Computed values

Crystal, Space group, Theory, Result
LaTeCl, Pnma, r²SCAN+rVV10, occupied Te 5p band centre relative to the VBM -1.54 eV; 3p-projected electron count per Cl site in the occupied bands 5.4; occupied Cl 3p band centre relative to the VBM -4.46 eV
Rb2UBrCl6, "P1, No. 1", r²SCAN+U, occupied Br 4p band centre relative to the VBM -0.18 eV; 3p-projected electron count per Cl site in the occupied bands 5.3; occupied Cl 3p band centre relative to the VBM -3.09 eV
RbMgSbS3, "P21/m, No. 11", r²SCAN+rVV10, occupied S 3p band centre relative to the VBM -1.84 eV
SrSn4Te5, "Immm, No. 71", r²SCAN+rVV10, occupied Te 5p band centre relative to the VBM -2.79 eV
KCu2HfBr8, "P-1, No. 2", r²SCAN+U+rVV10, occupied Br 4p band centre relative to the VBM -2.27 eV
K2AgLaBr6, "P21/c, No. 14", r²SCAN+rVV10, occupied La 4f band centre relative to the VBM -1.28 eV; 4p-projected electron count per Br site in the occupied bands 5.5; occupied Br 4p band centre relative to the VBM -1.79 eV
TlCuHgBr4, "P21/m, No. 11", r²SCAN+rVV10, occupied Hg 5d band centre relative to the VBM -6.36 eV; 4p-projected electron count per Br site in the occupied bands 5.5; occupied Br 4p band centre relative to the VBM -2.30 eV
LiZn2GaCl6, "C2/c, No. 15", r²SCAN+rVV10, occupied Cl 3p band centre relative to the VBM -2.95 eV
Ga2SeS2, "Cc, No. 9", r²SCAN, occupied S 3p band centre relative to the VBM -3.63 eV
CsInCl4, "I41/a, No. 88", r²SCAN+rVV10, occupied Cl 3p band centre relative to the VBM -0.85 eV
KTlGa2Br8, "R-3, No. 148", r²SCAN+rVV10, occupied Ga 4s band centre relative to the VBM -6.87 eV; 4p-projected electron count per Ga site in the occupied bands 1.6; 4p-projected electron count per Br site in the occupied bands 5.4; occupied Br 4p band centre relative to the VBM -1.20 eV
CsLiPbS2, "C2/m, No. 12", r²SCAN+rVV10, occupied S 3p band centre relative to the VBM -1.56 eV
LiCe2Ag3S6, "C2/m, No. 12", r²SCAN, occupied S 3p band centre relative to the VBM -2.60 eV
AgInSnSe4, Imma, r²SCAN+rVV10, occupied Sn 5s band centre relative to the VBM -7.60 eV; 5p-projected electron count per Sn site in the occupied bands 2.0; 4p-projected electron count per Se site in the occupied bands 4.6; occupied Se 4p band centre relative to the VBM -2.39 eV
RbCaUCl6, "P-31c, No. 163", r²SCAN+U, occupied Cl 3p band centre relative to the VBM -4.06 eV
CsLi2TlCl6, "Cm, No. 8", r²SCAN+rVV10, occupied Cl 3p band centre relative to the VBM -1.07 eV
KTlBeCl4, "P21/m, No. 11", r²SCAN+rVV10, occupied Cl 3p band centre relative to the VBM -1.55 eV
KSr2AcS4, "P2/m, No. 10", r²SCAN+rVV10, occupied S 3p band centre relative to the VBM -1.27 eV
Cs2BeGeTe4, "Fddd, No. 70", r²SCAN+rVV10, occupied Te 5s band centre relative to the VBM -10.23 eV; 5p-projected electron count per Te site in the occupied bands 4.5; occupied Te 5p band centre relative to the VBM -1.67 eV
AgGaI4, "I-4, No. 82", r²SCAN+rVV10, occupied I 5p band centre relative to the VBM -1.76 eV
Rb3PaS4, "Cmmm, No. 65", r²SCAN+rVV10, occupied S 3p band centre relative to the VBM -1.39 eV
CsPa2Cl8, "P-1, No. 2", r²SCAN+rVV10, occupied Cl 3p band centre relative to the VBM -5.07 eV
BaCeS3, "Pnma, No. 62", r²SCAN+rVV10, occupied S 3p band centre relative to the VBM -1.24 eV
RbTiICl4, "C2/m, No. 12", r²SCAN+rVV10, occupied Cl 3p band centre relative to the VBM -2.46 eV